bare W(110) surface, reaction MoCl5 → MoCl4* + Cl* at a full inhibitor layer of imidazole (bound by imidazole → C3H3N2* + ½ H2; 6.1 per nm²), less one molecule per cell,, supercell area 1.48 nm², p_gas = 10 Pa / transition-state theory on r²SCAN+rVV10 (remark: not checked against measurements; each molecule is taken to wait as the bound ion; the adsorbed precursor is ionized, so this holds only at about one per cell; the inhibitors move aside, over an unknown barrier; with estimated vibrations) / log10(forward TOF / s⁻¹) at 400 °C, without the back reaction 4.1
OH-terminated amorphous SiO2 (4.1 OH nm⁻²), reaction O-H* + LaCp3 → O-La(C5H5)2* + CpH (LaCp3 = tris(cyclopentadienyl)lanthanum) at a full inhibitor layer of (dimethylamino)trimethylsilane (bound by SiMe3(NMe2) + H* → SiC3H9* + C2H7N; 2.8 per nm²), 1.45 nm² of surface per supercell / ωB97M-V//r²SCAN+rVV10 (remark: not checked against measurements; a spectator ligand has slipped on or left its metal; one patch of a glass that a learned potential made; the slab has a lower form) / transition-state level, with the zero of energy at the separated reactants 2.16 eV / ΔE_TS, inhibited minus uninhibited surface, each at its best site 2.96 eV / final-state energy with products adsorbed, relative to reactants at infinite separation 1.49 eV
bare Cu(110) surface, reaction Ru(tmm)(CO)3 → Ru(CO)3* + tmm* (Ru(tmm)(CO)3 = tricarbonyl(trimethylenemethane)ruthenium) at a full inhibitor layer of (dimethylamino)trimethylsilane (bound by SiMe3(NMe2) → SiC5H14N* + ½ H2; 1.9 per nm²), less one molecule per cell,, supercell area 1.08 nm², p_gas = 10 Pa / transition-state theory on r²SCAN+rVV10 (remark: not checked against measurements; from a constrained structure, not a true saddle; with estimated vibrations) / Arrhenius E_a of the reaction from the adsorbed state at 250 °C 0.88 eV / log10(A / s⁻¹) for the reaction from the adsorbed state at 250 °C 13.1 / common logarithm of the forward reaction rate coefficient (per second, from the adsorbed state) at 250 °C 4.6 / common logarithm of the rate coefficient for the reverse process (per second) at 250 °C 1.3 / log10(forward TOF / s⁻¹) at 250 °C, without the back reaction 4.0
amorphous HfO2 with 6.7 OH per nm², reaction Hf(NMe2)4 → HfC8H24N4(H)* (in which the surface's O-H bond parts, with what it took from the surface in brackets; Hf(NMe2)4 = tetrakis(dimethylamido)hafnium) at a full inhibitor layer of p-toluidine (bound by toluidine + OH* → C7H8N* + H2O; 4.2 per nm²), 1.19 nm² cell / ωB97M-V//r²SCAN+rVV10 (remark: not checked against measurements; a higher saddle may lie on the way; one patch of a glass that a learned potential made) / transition-state level, with the zero of energy at the separated reactants 2.45 eV / activation barrier relative to the adsorbed state 3.22 eV
bare Ru(10-10) surface, reaction Ru(EtCp)2 → Ru(EtCp)* + EtCp* (Ru(EtCp)2 = bis(ethylcyclopentadienyl)ruthenium), 0.92 nm² of surface per supercell / optB88-vdW//r²SCAN+rVV10 (remark: not checked against measurements; its electronic state is in doubt; r2SCAN+rVV10's magnetism here may be an artefact) / ΔE_rxn (separated reactants → adsorbed products, surface annealed) -3.55 eV
clean TiN (100) facet, reaction Mo(cht)(CO)3 → C10H7MoO3* + H* (by C-H scission, on the surface's metal atoms; Mo(cht)(CO)3 = tricarbonyl(cycloheptatriene)molybdenum) at a full inhibitor layer of pyridine (bound by pyridine → C5H4N* + ½ H2; 4.5 per nm²), 1.78 nm² of surface per supercell / rev-vdW-DF2//r²SCAN+rVV10 (remark: not checked against measurements; a higher saddle may lie on the way; its electronic state is in doubt) / activation barrier relative to the adsorbed state 3.28 eV
amorphous Si3N4 with 4.3 NH2 and 4.3 NH per nm², HfCl4 adsorbed on a full inhibitor layer of (3-aminopropyl)triethoxysilane (bound by APTES → SiC9H22NO3* + H*; 1.7 per nm²), 1.16 nm² cell / HSE06-D3(BJ)//r²SCAN+rVV10 (remark: not checked against measurements; one patch of a glass that a learned potential made; the reference layer relaxed to a lower form; the slab has a lower form) / energy of molecular adsorption, with negative values meaning bound -2.14 eV